Computed values

[DFT (LDA)] ZnV₂Se₄ in No. 12: electronic density of states near the Fermi level (within about 0.2 eV) = 0.541 states/eV per atom
[mBEEF] YNiAl₄Sn₂ in No. 166: electronic density of states near the Fermi level (within about 0.2 eV) = 0.205 states/eV per atom
[DFT-PBEsol] VCu in No. 221, keeping the VRu lattice: electronic density of states near the Fermi level (within about 0.2 eV) = 1.136 states/eV per atom, Fermi velocity averaged over the Fermi surface = 2.024 10⁵ m/s, C11 = 136.5 GPa, C12 = 153.3 GPa, C44 = 77.94 GPa
[v2-sregTM] Y₂PdMn₃Ga₄ in No. 115: electronic density of states near the Fermi level (within about 0.2 eV) = 0.652 states/eV per atom, spin polarization ratio near the Fermi energy = -8.05 %, largest atomic spin magnetic moment = 3.597 Bohr magnetons
[AM05] TiMo₈ in No. 139: electronic density of states near the Fermi level (within about 0.2 eV) = 0.532 states/eV per atom
[DFT-r2SCAN] RhCo7 in Fm-3m: electronic density of states near the Fermi level (within about 0.2 eV) = 0.763 states/eV per atom, spin polarization ratio near the Fermi energy = -65.02 %, largest atomic spin magnetic moment = 2.037 Bohr magnetons
[HISS] Fe₇Ni₂ in No. 164, under biaxial strain of +2.4% in the (0001) plane (remark: doubtful: the cells may be in different spin or electronic states, so their differences needn't come from the stated change): electronic density of states near the Fermi level (within about 0.2 eV) = 0.240 states/eV per atom, spin polarization ratio near the Fermi energy = -18.19 %, largest atomic spin magnetic moment = 3.228 Bohr magnetons
[DFT-r2SCAN] YTaGe in No. 129 (remark: doubtful: the average over energy may be far from the value at the Fermi level itself, and can even change the other way): electronic density of states near the Fermi level (within about 0.2 eV) = 0.930 states/eV per atom
[DFT-PBEsol] LuYMg₆ in No. 123, keeping the LuYIn₆ lattice (remark: doubtful): electronic density of states near the Fermi level (within about 0.2 eV) = 0.857 states/eV per atom
[DFT-PBEsol] Ti3Sn2N5 in C2/m, -3% biaxial strain in the (010) plane: electronic density of states near the Fermi level (within about 0.2 eV) = 0.462 states/eV per atom, strain-induced change in total energy = 20.20 meV/atom, half-trace of the in-plane stress tensor (compression negative) = -9.110 GPa
[DFT-r2SCAN] NiAs-type IrSn in No. 194, under biaxial strain of +0.75% in the (112̄0) plane: electronic density of states near the Fermi level (within about 0.2 eV) = 0.372 states/eV per atom, Fermi velocity averaged over the Fermi surface = 8.215 10⁵ m/s, strain-induced change in total energy = 1.620 meV/atom, half-trace of the in-plane stress tensor (compression negative) = 1.714 GPa
[HSEsol] WPd₂Se₆ in No. 12: electronic density of states near the Fermi level (within about 0.2 eV) = 0.455 states/eV per atom
[vdW-DF] Mg₃Ni₂PdGa₃ in No. 174, ε_[112̄0] = +1%, uniaxial: electronic density of states near the Fermi level (within about 0.2 eV) = 0.433 states/eV per atom
[vdW-DF-C09] NbMoTe4 in Amm2, +0.8% uniaxial strain along [100]: electronic density of states near the Fermi level (within about 0.2 eV) = 0.592 states/eV per atom
[rSCAN] Ti₃Si in No. 59: electronic density of states near the Fermi level (within about 0.2 eV) = 0.693 states/eV per atom
[DFT-HSE06] MgTi2C in R3m: electronic density of states near the Fermi level (within about 0.2 eV) = 0.440 states/eV per atom, Fermi velocity averaged over the Fermi surface = 4.160 10⁵ m/s
[DFT-r2SCAN] WIn2OF5 in I4mm, at 12 GPa: electronic density of states near the Fermi level (within about 0.2 eV) = 0.567 states/eV per atom
[DFT-PBEsol] ordered Hf₀.₅Ti₂.₅C₂ in No. 156, under 12 GPa: electronic density of states near the Fermi level (within about 0.2 eV) = 0.313 states/eV per atom
[WC] NiAs-type molybdenum mononitride in No. 194, +3.6% shear deformation between [112̄0] and [11̄00]: electronic density of states near the Fermi level (within about 0.2 eV) = 0.483 states/eV per atom, Fermi velocity averaged over the Fermi surface = 6.757 10⁵ m/s
[DFT-PBEsol] epsilon1-copper germanide in No. 59: electronic density of states near the Fermi level (within about 0.2 eV) = 0.274 states/eV per atom
[DFT-PBEsol] Pt₂Pd₃Si₄ in No. 156: electronic density of states near the Fermi level (within about 0.2 eV) = 0.404 states/eV per atom
[AM05] Ti₂ZnGa in No. 123, under biaxial strain of +2.4% in the (001) plane: electronic density of states near the Fermi level (within about 0.2 eV) = 0.878 states/eV per atom, Fermi velocity averaged over the Fermi surface = 2.409 10⁵ m/s, strain-induced change in total energy = 5.637 meV/atom, half-trace of the in-plane stress tensor (compression negative) = 2.480 GPa
[DFT (LDA)] Ca2Ir3As4 in P4mm, +1.5% uniaxial strain along [001] (remark: doubtful): electronic density of states near the Fermi level (within about 0.2 eV) = 0.405 states/eV per atom
[BEEF-vdW] CO2 in Fm-3m: electronic density of states near the Fermi level (within about 0.2 eV) = 0.823 states/eV per atom, Fermi velocity averaged over the Fermi surface = 3.540 10⁵ m/s, ΔE relative to Pa3̄ = 3735 meV/atom
[DFT-r2SCAN] VCu₅ in No. 65: electronic density of states near the Fermi level (within about 0.2 eV) = 0.516 states/eV per atom, spin polarization ratio near the Fermi energy = 17.19 %, largest atomic spin magnetic moment = 2.083 Bohr magnetons
[DFT-r2SCAN] Mo₂Ga₂C in No. 194, ε_[0001] = +1.6%, uniaxial: electronic density of states near the Fermi level (within about 0.2 eV) = 0.383 states/eV per atom, strain-induced change in total energy = 3.629 meV/atom, uniaxial stress (+ tensile, − compressive) = 4.343 GPa
[MS1] Nb₄SiC₅ in No. 160: electronic density of states near the Fermi level (within about 0.2 eV) = 0.655 states/eV per atom
[MS-B86bl] Ba₄Ga₃Pb in No. 25, keeping the Ba₄Ga₃Ge lattice: electronic density of states near the Fermi level (within about 0.2 eV) = 1.011 states/eV per atom
[DFT-PBEsol] AlB₄P₅ in No. 160: electronic density of states near the Fermi level (within about 0.2 eV) = 0.126 states/eV per atom
[DFT (LDA)] Ir3Rh2 in I4/mmm: electronic density of states near the Fermi level (within about 0.2 eV) = 1.092 states/eV per atom
[SCAN] Nb₅MoRu₄ in No. 123: electronic density of states near the Fermi level (within about 0.2 eV) = 1.047 states/eV per atom
[HSE03] ZrAgGe₂ in No. 129: electronic density of states near the Fermi level (within about 0.2 eV) = 0.410 states/eV per atom